First-principles data

[DD-r²SCANH with spin-orbit coupling] Ag2PbO2 (C2/c): computed band gap = 2.42 eV
[GW (G0W0 from r²SCAN)] K2BiInS4 (P2/c), start: r²SCAN: computed band gap = 3.00 eV
[r2SCAN] Ba2Ni2SnP (Cmc2_1): computed band gap = 0.00 eV
[HSE06] CsW2O6F (C2): computed band gap = 4.52 eV
[GW (G0W0 from r²SCAN)] SmTiO2N (Pmn2_1) (remark: 4f levels left out): computed band gap = 2.88 eV
[HSE06] Co4Sc3Cr2V3O16 (P1): computed band gap = 2.76 eV
[HSE06] Li4Zn2GaAsS8 (C2): computed band gap = 2.54 eV
[HSE06] alpha-GeS: computed band gap = 1.06 eV; vs lab value: band gap 1.6 eV
[DD-r²SCANH with spin-orbit coupling] ZnBeSiO4 (R3): computed band gap = 8.19 eV
[G0W0 with spin-orbit coupling] CdSe2 (P-421m): computed band gap = 1.92 eV
[r2SCAN] kesterite Cu2ZnGeS4 (I-4): computed band gap = 1.02 eV; vs lab value: band gap 1.85 eV (kesterite, direct)
[r2SCAN] SrScGe (I4/mmm): computed band gap = 0.00 eV